Calculations on BaSr₃Pd₂Ag₆Ga₈ in Fmm2 with PET-MAD-S 1.6 (machine-learned potential) (remark: doubtful: the cell and its end members may not have kept one structure) yield an energy of mixing from Ba2PdAg3Ga4 and Sr2PdAg3Ga4 in the P-4m2 structure of 0.998 meV/atom.